monoclinic HfO₂ [#14], S_O center, charge 0, on the O site with 3 Hf at 2.04 to 2.14 Å by r²SCAN (remark: such values missed their lab check) → initial-state O 1s core-level binding energy shift relative to the pristine crystal for an atom 3.0 Å from the defect center (higher value of 2 inequivalent site types at that distance) 0.02 eV, initial-state shift in O 1s core-electron binding energy (ΔCEBE) from its perfect-crystal value, for a single atom 3.1 Å from the defect center 0.13 eV, initial-state shift in O 1s core-electron binding energy (ΔCEBE) from its perfect-crystal value, for a single atom 3.3 Å from the defect center 0.06 eV, initial-state shift in O 1s core-electron binding energy (ΔCEBE) from its perfect-crystal value, for a single atom 3.9 Å from the defect center 0.17 eV, initial-state shift in O 1s core-electron binding energy (ΔCEBE) from its perfect-crystal value, for a single atom 4.0 Å from the defect center 0.15 eV, oxygen 1s initial-state core-level shift (CLS) in binding energy with respect to the pristine crystal, for the one atom with the lower value among 2 inequivalent types 4.3 Å from the center of the defect 0.12 eV
slab model of the orthorhombic Pca21 Hf₀.₅Zr₀.₅O₂ (111) surface (free-standing, 8 cation layers), polar axis c, Hf and Zr in alternate planes, with 4 H2O taken up on each face per 45 Å² cell by PBEsol on r2SCAN+rVV10 geometries (remark: not checked against measurements; some molecules are loosely bound and turn easily; sensitive to the arrangement of H) → vacuum level step across the film (positive-polarization side minus negative-polarization side) -4.03 eV